Simulation summary

We ran PBEsol with the coupling to phonons on Zr7TaN8 [Fm-3m, #225] and found that its electronic specific heat coefficient γ is 23.16 mJ/(mol K²).

We ran PBEsol with the coupling to phonons on Nb2Ge [I4/mcm, #140] and found that its electronic specific heat coefficient γ is 8.21 mJ/(mol K²).

When D8m pentamolybdenum trisilicide is calculated with PBEsol with the coupling to phonons, the electronic specific heat coefficient γ is 15.21 mJ/(mol K²).

When ZrNb13N [P4/mmm, #123] is calculated with PBEsol with the coupling to phonons, the electronic specific heat coefficient γ is 98.31 mJ/(mol K²).